DFT results

Formula, Symmetry, Case, Theory, Remark, Result
4H-SiC, P63mc, "F on C's site, 4H polytype, hexagonal (h) C site, charge -1, F relaxed off the site", DFT-PBEsol, "from a small supercell, whose images affect the defect strongly", shortest F–Si distance among the neighbors of F and of its initial site 1.68 Å; stretching constant k(F–Si) for the nearest Si among atoms neighboring F or its starting site 14.2 eV/Å²; interatomic distance from F to its 2nd nearest Si among the neighbours of F and of its original site 2.29 Å; k_stretch(F–Si) for the 2nd nearest Si neighbouring F or its starting site -1.3 eV/Å²; d(F–Si) for the 3rd closest Si neighboring F or its starting site 2.40 Å; F–Si bond-stretching force constant (3rd closest Si atom among the neighbours of F and of its original site) 0.7 eV/Å²
silicon-I, -, "F at a substitutional site (F_Si), charge state +1, F relaxed off-center", hybrid DFT (HSE06), "from a small supercell, whose images affect the defect strongly; rough, as it relaxed to another structure than r2SCAN's; that move may be an artifact of one k-point; rough, as its distortion may be an artifact of one k-point", shortest F–Si distance among the neighbors of F and of its initial site 1.66 Å; interatomic distance from F to its 2nd nearest Si among the neighbours of F and of its original site 2.82 Å; F–Si distance (3rd to 4th nearest Si among the neighbors of F and of its initial site) 2.93 Å